First-principles data

1. In-Zn-O in the amorphous phase (In:Zn at. ratio 5:1), In atom (bonded to 5 O; 3.18 Å from the defect) at interstitial H (charge -1; as H on metal; nearest metals In at 1.9 Å, In at 1.9 Å, In at 3.2 Å, In at 3.2 Å and In at 3.5 Å): r2SCAN (remark: not checked against measurements; a learned potential made the glass; usually not the lowest form at this charge; includes a lasting rearrangement of the glass; without the cell's charged background, about 0.2 eV higher per unit of positive charge; with the core hole its sign may differ) initial-state In 1s core-level shift (CLS) from the mean In binding energy in the defect-free film -0.19 eV, In 1s binding energy shift without final-state effects, relative to the same atom in the absence of the defect -0.01 eV
2. amorphous 1:1:2 indium-gallium-zinc oxide, In atom (bonded to 6 O; to 5 O without the defect; 3.94 Å from the defect) at an O vacancy (charge +2; the missing O was bonded to 4 Zn; nearest metals Zn at 1.9 Å, Zn at 2.2 Å, Zn at 2.4 Å, Zn at 2.7 Å and Zn at 2.9 Å): r2SCAN (remark: not checked against measurements; a learned potential made the glass; without the cell's charged background, about 0.2 eV higher per unit of positive charge; with the core hole its sign may differ) initial-state In 1s core-level shift (CLS) from the mean In binding energy in the defect-free film 0.00 eV, In 1s binding energy shift without final-state effects, relative to the same atom in the absence of the defect -0.30 eV